Within r²SCAN+U, Mn2CrO4 (#15) (calculated at 600 K) is found to have a phonon thermal conductivity along the a axis of 8.1 W/m-K, a lattice thermal conductivity along the b axis of 8.6 W/m-K and a c-axis phonon thermal conductivity k_ph of 8.4 W/m-K. Within r²SCAN+rVV10, In2SbP (I-42d) (at 600 K) is found to have a phonon thermal conductivity along the a axis of 5.8 W/m-K, a lattice thermal conductivity along the b axis of 5.8 W/m-K and a c-axis phonon thermal conductivity k_ph of 5.6 W/m-K. Within DFT (r2SCAN), α-titanium silicon carbide (calculated at 600 K) (remark: metallic, and in good metals electrons carry most of the heat; by r2SCAN, their part is 39 W/(m K) at 300 K; the lattice part leaves out scattering by electrons, so may be too high) is found to have a phonon thermal conductivity along the a axis of 9.8 W/m-K, a lattice thermal conductivity along the b axis of 9.8 W/m-K and a c-axis phonon thermal conductivity k_ph of 7.2 W/m-K. Within DFT (r2SCAN), Y2AgAuO4 (#187) (calculated at 600 K) is found to have a phonon thermal conductivity of 5.5 W/m-K, an isotopically pure lattice thermal conductivity of 5.5 W/m-K, a lattice thermal conductivity of a polycrystal with 100 nm grains of 4.1 W/m-K, a lattice thermal diffusivity of 2.3 mm²/s, a C_V per unit volume of 2.38 MJ/(m³ K) and an anharmonic phonon line width in % of frequency (heat-capacity-weighted average) of 3.8. Within DFT (r2SCAN), CdAsP (#24) (calculated at 300 K) is found to have a phonon thermal conductivity of 4.2 W/m-K, an isotopically pure lattice thermal conductivity of 4.3 W/m-K, a lattice thermal conductivity of a polycrystal with 100 nm grains of 2.4 W/m-K, a lattice thermal diffusivity of 2.6 mm²/s, a C_V per unit volume of 1.60 MJ/(m³ K) and an anharmonic phonon line width in % of frequency (heat-capacity-weighted average) of 1.6. Ba3SeF3 (#148) (calculated at 300 K) was studied in r²SCAN+rVV10, where its phonon thermal conductivity equals 3.1 W/m-K, its isotopically pure lattice thermal conductivity equals 3.1 W/m-K, its lattice thermal conductivity of a polycrystal with 100 nm grains equals 1.8 W/m-K, its lattice thermal diffusivity equals 2.1 mm²/s, its C_V per unit volume equals 1.44 MJ/(m³ K) and its anharmonic phonon line width in % of frequency (heat-capacity-weighted average) equals 3.4. Within DFT (r2SCAN), Ga4SiO8 (#12) (calculated at 600 K) is found to have a phonon thermal conductivity of 5.4 W/m-K, an isotopically pure lattice thermal conductivity of 5.4 W/m-K, a lattice thermal conductivity of a polycrystal with 100 nm grains of 4.3 W/m-K, a lattice thermal diffusivity of 1.5 mm²/s, a C_V per unit volume of 3.57 MJ/(m³ K) and an anharmonic phonon line width in % of frequency (heat-capacity-weighted average) of 5.4. Within DFT (r2SCAN), boron subarsenide (B6As) (#166) (calculated at 300 K) is found to have a phonon thermal conductivity along the a axis of 150 W/m-K, a lattice thermal conductivity along the b axis of 150 W/m-K and a c-axis phonon thermal conductivity k_ph of 120 W/m-K. Experimentally, it has a thermal conductivity of 1.2 W/(cm K) (single crystal, 298 K). Mo3Al8 (C2/m) (at 300 K) was studied in DFT (r2SCAN), where its phonon thermal conductivity equals 14 W/m-K, its isotopically pure lattice thermal conductivity equals 14 W/m-K, its lattice thermal conductivity of a polycrystal with 100 nm grains equals 9.2 W/m-K, its lattice thermal diffusivity equals 5.8 mm²/s, its C_V per unit volume equals 2.39 MJ/(m³ K) and its anharmonic phonon line width in % of frequency (heat-capacity-weighted average) equals 0.68. ZnBeS2 (P3m1) (at 300 K) was studied in DFT (r2SCAN), where its phonon thermal conductivity equals 27 W/m-K, its isotopically pure lattice thermal conductivity equals 29 W/m-K, its lattice thermal conductivity of a polycrystal with 100 nm grains equals 12 W/m-K, its lattice thermal diffusivity equals 13 mm²/s, its C_V per unit volume equals 2.02 MJ/(m³ K) and its anharmonic phonon line width in % of frequency (heat-capacity-weighted average) equals 0.76. cubic strontium fluoride (calculated at 300 K) was studied in DFT (r2SCAN), where its phonon thermal conductivity equals 10 W/m-K, its isotopically pure lattice thermal conductivity equals 10 W/m-K, its lattice thermal conductivity of a polycrystal with 100 nm grains equals 6.8 W/m-K, its lattice thermal diffusivity equals 4.3 mm²/s, its C_V per unit volume equals 2.32 MJ/(m³ K) and its anharmonic phonon line width in % of frequency (heat-capacity-weighted average) equals 2.3. Measurements on it find a thermal conductivity of 8 W/(m K) (single crystal). Ca2Ag3RuO6 (#12) (calculated at 600 K) was studied in DFT (r2SCAN), where its phonon thermal conductivity along the a axis equals 2.5 W/m-K, its lattice thermal conductivity along the b axis equals 2.5 W/m-K and its c-axis phonon thermal conductivity k_ph equals 3.8 W/m-K. Within DFT (r2SCAN), LaY3V4O16 (#21) (calculated at 300 K) is found to have a phonon thermal conductivity of 5.8 W/m-K, an isotopically pure lattice thermal conductivity of 5.8 W/m-K, a lattice thermal conductivity of a polycrystal with 100 nm grains of 4.3 W/m-K, a lattice thermal diffusivity of 2.6 mm²/s, a C_V per unit volume of 2.24 MJ/(m³ K) and an anharmonic phonon line width in % of frequency (heat-capacity-weighted average) of 2.3. Within r²SCAN+rVV10, Gd2GeCl2 (#164) (calculated at 300 K) is found to have a phonon thermal conductivity of 5.8 W/m-K, an isotopically pure lattice thermal conductivity of 5.9 W/m-K, a lattice thermal conductivity of a polycrystal with 100 nm grains of 3.9 W/m-K, a lattice thermal diffusivity of 3.9 mm²/s, a C_V per unit volume of 1.48 MJ/(m³ K) and an anharmonic phonon line width in % of frequency (heat-capacity-weighted average) of 0.95. Within DFT (r2SCAN), AgMn2InS4 (#121) (calculated at 300 K) is found to have a phonon thermal conductivity along the a axis of 2.4 W/m-K, a lattice thermal conductivity along the b axis of 2.4 W/m-K and a c-axis phonon thermal conductivity k_ph of 2.2 W/m-K. ZnSnO2 (#12) (calculated at 300 K) was studied in DFT (r2SCAN), where its phonon thermal conductivity along the a axis equals 0.83 W/m-K, its lattice thermal conductivity along the b axis equals 3.4 W/m-K and its c-axis phonon thermal conductivity k_ph equals 1.2 W/m-K.